First-principles data

r2SCAN+rVV10 + transition-state theory with a kT/h prefactor predicts that a dangling bond of C3≡Si• type near the SiO2/4H-SiC(11-20) interface (0.8 Å into the 4H-SiC from interface 1, total charge 0, reaction: Si-H + H′2 → Si-H′ + HH′) (remark: one path at one site in one model; an end point may not be fully relaxed; the same calculation in HSE06 missed its lab check) has a lg(k_f/s⁻¹), ZPE-corrected, at 125 °C of -21.1 and a lg(k_f/s⁻¹), ZPE-corrected, at 400 °C of -7.0. RPBE + transition-state theory with a kT/h prefactor gives an O₂Si≡Si• centre near the SiO2/Si(001) interface, model 2 (0.9 Å into the amorphous SiO2 from interface 1, total charge 0, reaction: Si-Cl + H2O → Si-OH + HCl) (remark: one path at one site in one model; not checked against measurements) a lg(k_f/s⁻¹), ZPE-corrected, at 125 °C of -6.3, a lg(k_f/s⁻¹), ZPE-corrected, at 400 °C of 1.8, a log10(k_reverse [s⁻¹]) at 125 °C, incl. ZPE of -9.3 and a log10(k_reverse [s⁻¹]) at 400 °C, incl. ZPE of 0.0. LC-ωPBE + transition-state theory with a kT/h prefactor predicts that a threefold-coordinated Ge atom bonded to three Si atoms near the interface of strain-relaxed Si0.75Ge0.25(001) with SiO2 (0.5 Å into the Si0.75Ge0.25 from interface 2, total charge 0, reaction: Ge• + HCl → Ge-Cl + H) (remark: one path at one site in one model; the released atom ends up bonded, not free; not checked against measurements) has a lg(k_f/s⁻¹), ZPE-corrected, at 125 °C of -1.8, a lg(k_f/s⁻¹), ZPE-corrected, at 400 °C of 4.5, a log10(k_reverse [s⁻¹]) at 125 °C, incl. ZPE of 0.6 and a log10(k_reverse [s⁻¹]) at 400 °C, incl. ZPE of 5.9. r2SCAN+rVV10 + transition-state theory with a kT/h prefactor predicts that a Si dangling bond (backed by two Si and one O) near the interface of HfO2 on Si(001) (0.4 Å into the Si from interface 1, the upper (001) face of Si against HfO2, total charge 0, reaction: Si-H + H2O → Si-OH + H2) (remark: one path at one site in one model; more than one step, with one saddle converged; the reactants have a lower arrangement; the start differs between HSE06 and r2SCAN; not checked against measurements) has a lg(k_f/s⁻¹), ZPE-corrected, at 125 °C of 2.4 and a lg(k_f/s⁻¹), ZPE-corrected, at 400 °C of 6.9.